DFT results

Crystal  Symmetry  System  Method  Remark  Result
ordered Hf0.5Zr0.5O2  No. 125  -  PET-OMAD-S (machine-learned potential)  -  cell volume per atom 10.9 Å³/atom
BiBrS  -  2D sheet, -1.5% biaxial strain in its plane  DFT (PBE)  -  elastic strain energy 3.220 meV atom⁻¹; avg. in-plane σ_2D (tension > 0) -0.904 N/m
Ba2FeNbO6  No. 225  -  MACE-MPA-0 (machine-learned potential)  -  G_Hill 68.00 GPa; Young's modulus (Voigt–Reuss–Hill average) 176.4 GPa; ΔE (vs. P4/mmm phase) -45.19 meV atom⁻¹; Poisson's ratio (Voigt–Reuss–Hill average) 0.297; longitudinal acoustic velocity (polycrystalline average) 6.161 km s⁻¹; transverse acoustic velocity v_T in polycrystalline form 3.310 km s⁻¹
C2CrN2W3  No. 42  -2.4% biaxial strain in the (001) plane  SevenNet-0 (machine-learned potential)  -  cell volume per atom 9.9 Å³/atom
ordered Sn0.125Si0.875C  No. 160  +1% biaxial strain in the (0001) plane  GFN1-xTB (tight binding)  -  reciprocal of the direction-averaged inverse hole effective mass 5.840 m_0
CuNiRh2  No. 8  -1.5% uniaxial strain along [100]  DFT (LDA)  -  a-axis lattice constant 9.256 Å; unit cell dimension b 2.640 Å; unit cell dimension c 4.370 Å; mass per unit volume 11.36 g/cc; average nearest-neighbor distance 2.505 Å; smallest first-neighbour distance of copper 2.493 Å
S2Se2SnZn3  -  2D sheet  DFT (PBE)  -  E_form -0.42 eV atom⁻¹
ZrSe2  Fm-3m  -  MACE-MPA-0 (machine-learned potential)  without LO-TO splitting  maximum zone-center phonon frequency (no LO-TO splitting) 133 cm-1
AsIInSc  No. 187  -  DFT (r2SCAN)  -  electronic density of states near the Fermi level (within about 0.2 eV) 0.356 states/eV per atom
As2Nb3P4Ta3  No. 8  -3% biaxial strain in the (001) plane  PET-OMAD-S (machine-learned potential)  -  elastic strain energy 25.30 meV atom⁻¹; mean in-plane stress (negative in compression) -8.908 GPa
AlAs4Ga6P3  No. 160  -  DFT (PBEsol)  -  a-axis lattice constant 3.937 Å; unit cell dimension c 67.53 Å; mass per unit volume 4.605 g/cc; average nearest-neighbor distance 2.395 Å
AlGaLu2O6  No. 187  -  DFT (LDA)  -  theoretical electronic band gap 2.83 eV
AuNa4Tl3  No. 115  -  PET-OMAD-S (machine-learned potential)  -  B_0 27 GPa
Sn7Si5  C2  -  DFT (PBE)  doubtful: the gap is so narrow that the bands may be inverted  electron effective mass 0.16 m_0
HfO6SiZn2  No. 146  -  DFT (PBEsol)  -  a-axis lattice constant 5.053 Å; unit cell dimension c 13.46 Å; mass per unit volume 7.254 g/cc; average nearest-neighbor distance 1.862 Å
Si4N4SO  Cm  -  DFT (PBE)  doubtful  reciprocal of the direction-averaged inverse hole effective mass 2.286 m_0
CoLa2S6Ti  No. 123  -  MACE-MPA-0 (machine-learned potential)  -  E_form -1.33 eV atom⁻¹
Ru2Ni  P4/nmm  -2% biaxial strain in the (100) plane  DFT (r2SCAN)  -  theoretical electronic band gap 0.00 eV
SSeTa  No. 186  -  DFT (LDA)  -  cell volume per atom 19.6 Å³/atom
MoSe2Te2W  No. 156  -  rVV10  -  cell volume per atom 23.9 Å³/atom
Co3Cr3Ir2  No. 187  +1.6% biaxial strain in the (0001) plane  DFT (PBE)  -  electronic density of states near the Fermi level (within about 0.2 eV) 1.042 states/eV per atom
CSi2  No. 164  +1.5% uniaxial strain along [11-20]  DFT (PBEsol)  -  a-axis lattice constant 3.210 Å; unit cell dimension c 8.589 Å; mass per unit volume 2.934 g/cc; average nearest-neighbor distance 1.910 Å; smallest first-neighbour distance of carbon 1.893 Å; longest C–neighbour distance in the first coordination sphere 1.955 Å
ordered Sn0.5Ge2.5V2  No. 44  on the lattice of SnSi4Ge5  DFT (LDA)  -  electronic density of states near the Fermi level (within about 0.2 eV) 0.919 states/eV per atom; maximum site-projected spin moment 0.000 Bohr magnetons
SSe5Sn3  No. 156  +1% biaxial strain in the (0001) plane  PBE+D3(BJ)  -  lattice strain Δd/d_0 of the (0001) planes -1.134 %